Computed values

* Al₇P₂As₃Bi₂ in R3m: r²SCAN lowest ω_opt(Γ) (< 0 if imaginary) 28.65 1/cm
* NaBaAlH6 in F-43m: PET-OMAD-S+D3(BJ) (machine-learned potential) lowest ω_opt(Γ) (< 0 if imaginary) 109.1 1/cm
* MgCd3Te4 in Pmm2: HSE06 lowest ω_opt(Γ) (< 0 if imaginary) 35.21 1/cm
* Tl₂CdSnTe₄ in I4̄2m: PET-OMat-S (machine-learned potential) lowest ω_opt(Γ) (< 0 if imaginary) 18.81 1/cm
* BeZn₃SeTe₃ in Cm: r²SCAN lowest ω_opt(Γ) (< 0 if imaginary) 44.97 1/cm, average ε_∞ 7.189, n_avg (long-wavelength limit, mean over directions) 2.681
* ordered Mg₀.₅Cd₀.₅Te in P4̄m2, at 0.5 GPa: PBEsol lowest ω_opt(Γ) (< 0 if imaginary) 40.94 1/cm, direction-averaged lattice contribution to the thermal conductivity at 300 K 4.475 W/m-K, lattice thermal conductivity κ_⊥ (normal to c) at 300 K 4.572 W/m-K, c-axis phonon thermal conductivity κ_ph at T = 300 K 4.280 W/m-K, average lattice thermal conductivity of the isotopically pure crystal at 300 K 4.553 W/m-K
* SnPb₃STe₃ in Pmm2: PBEsol lowest ω_opt(Γ) (< 0 if imaginary) 18.02 1/cm
* ordered Hg₀.₂₅Mg₀.₇₅Te in Amm2, uniaxial strain ∥ [001]: +2%: r²SCAN lowest ω_opt(Γ) (< 0 if imaginary) 23.55 1/cm
* orthorhombic LaTaO₄, ε_biax = +3% in the (100) plane: PBEsol lowest ω_opt(Γ) (< 0 if imaginary) 71.12 1/cm
* PtIn₂ in Fm3̄m, +2.25% strain along the [110] axis, no transverse cell relaxation: PBEsol lowest ω_opt(Γ) (< 0 if imaginary) 127.3 1/cm
* ordered MgS₀.₅Se₀.₅ in R3̄m, at 2.5 GPa: PBEsol lowest ω_opt(Γ) (< 0 if imaginary) 147.3 1/cm, direction-averaged lattice contribution to the thermal conductivity at 300 K 7.643 W/m-K, lattice thermal conductivity κ_⊥ (normal to c) at 300 K 7.503 W/m-K, c-axis phonon thermal conductivity κ_ph at T = 300 K 7.922 W/m-K, average lattice thermal conductivity of the isotopically pure crystal at 300 K 7.938 W/m-K
* ordered Bi₂Te₂Se₀.₅S₀.₅ in P2/m: vdW-DF2 lowest ω_opt(Γ) (< 0 if imaginary) 28.47 1/cm
* NbTaMo4 in Cmmm: r²SCAN lowest ω_opt(Γ) (< 0 if imaginary) 162.4 1/cm
* BeZn₄SeTe₄ in Imm2: PBEsol lowest ω_opt(Γ) (< 0 if imaginary) 44.05 1/cm, average ε_∞ 8.456, n_avg (long-wavelength limit, mean over directions) 2.908
* Zr₂TaRu₆Sn₃ in Cmmm: PET-OMAD-S (machine-learned potential) lowest ω_opt(Γ) (< 0 if imaginary) 102.0 1/cm
* SnGe₂STe₂ in P3m1: r²SCAN lowest ω_opt(Γ) (< 0 if imaginary) 46.63 1/cm
* Ti3Cu2 in I4/mmm, on the lattice of Zr3Cu2: PBEsol lowest ω_opt(Γ) (< 0 if imaginary) 108.8 1/cm
* CaLuSe2 in R-3m: SevenNet-l3i5 (machine-learned potential) lowest ω_opt(Γ) (< 0 if imaginary) 107.1 1/cm
* ordered In₀.₅Al₁.₅NAs in P3m1: HSE06 lowest ω_opt(Γ) (< 0 if imaginary) 52.25 1/cm
* ordered Al₀.₅Ga₀.₅Pd in Cmcm: PET-OMat-S (machine-learned potential) lowest ω_opt(Γ) (< 0 if imaginary) 63.66 1/cm
* Pt₉Al₂Ga in P3̄m1: PET-OMat-S (machine-learned potential) lowest ω_opt(Γ) (< 0 if imaginary) 17.51 1/cm
* In₂Se in P3̄m1, ε_biax = -0.5% in the (112̄0) plane: HSE06 lowest ω_opt(Γ) (< 0 if imaginary) 78.55 1/cm
* Ag₂ZrCl₆ in R3̄: HSE06+D3(BJ) lowest ω_opt(Γ) (< 0 if imaginary) 12.11 1/cm
* Al6GaP3As4 in R3m: r²SCAN lowest ω_opt(Γ) (< 0 if imaginary) 45.57 1/cm